First-principles data

Task: estimate the r2SCAN+D3(BJ)-ATM result for Zn substituting for Al (6-fold site) in Bi2Al4O9 [Pbam] (1 in 8).
Answer: ΔE_sub 6.42 eV

Task: estimate the r2SCAN0 result for SrCaGeS4 [Fdd2].
Answer: calculated bandgap energy 4.23 eV

Task: estimate the DFT-LDA result for SnMo3S7Te [P3m1] (remark: doubtful: it includes the strain energy of another functional's geometry).
Answer: formation energy per atom -0.68 eV per atom

Task: estimate the DFT (PBEsol) result for the point defect Ta_Zn in wurtzite-derived zinc silicon nitride (1 out of 8) (remark: doubtful).
Answer: ΔE_sub 3.78 eV

Task: estimate the r2SCAN meta-GGA result for Nb substituting for Hf in HfIrCu4 [F-43m] (1 in 4).
Answer: length of lattice vector a 6.773 Å, average nearest-neighbor distance at the 16-coordinate dopant site 2.821 Å and relative change in volume per atom -0.851 %

Task: estimate the DFT (PBEsol) result for HgSnS2 [R-3m].
Answer: atomic volume 24.8 A^3/atom

Task: estimate the DFT-LDA result for Sr2TiTaO6 [Fm-3m].
Answer: density of electronic states g(E) within roughly 0.4 eV on either side of the Fermi level 0.200 states/eV per atom

Task: estimate the DFT (PBEsol) result for GaB3N3P [P3m1].
Answer: effective mass of electrons 0.48 m₀

Task: estimate the r2SCAN meta-GGA result for the point defect v_Cl[0] in a sheet of aluminum oxychloride (cell size N_atoms = 24).
Answer: total magnetic moment per cell 1 μB and maximum local spin moment 0.138 μB

Q: What does r2SCAN meta-GGA give for the point defect Cd_Zn in Zn2Au2Sr [I4/mmm] (10% Cd doping)?
A: The density of electronic states g(E) within roughly 0.4 eV on either side of the Fermi level is 0.387 states/eV per atom.

Task: estimate the DFT (PBEsol) result for Sn2SrCs2Se4 [C2/m].
Answer: effective mass of electrons 0.32 m₀

Task: estimate the DD-RSH-CAM result for ZnSe [Cm].
Answer: calculated width of the largest electronic gap close to EF 2.884 eV and calculated gap between the highest occupied and lowest unoccupied levels 2.884 eV
In experiments on ZnSe (cubic, F-43m), the band gap is 2.8 eV.

Task: estimate the DFT-LDA result for Sn substituting for Si (next to 2 Ge and 2 Si) in Ge3Si5 [P-4m2] (1 in 20) (remark: doubtful: it includes the strain energy of another functional's geometry).
Answer: ΔE_sub 0.42 eV

Q: What does HSE06 hybrid DFT give for the point defect Cl_Se (site 2 of 3) in ordered Mg0.125Cd0.875Se0.75Te0.25 [C2] (1 out of 18) (remark: doubtful)?
A: The ΔE_sub is 0.80 eV.

Task: estimate the optB88-vdW result for the (10-11) surface of ZrTi6Sb6 [P6/mmm] (12.9 Å film).
Answer: calculated bandgap energy 0.00 eV

Task: estimate the HSE06 hybrid DFT result for LiBS2 [I-42d].
Answer: formation energy per atom -0.89 eV per atom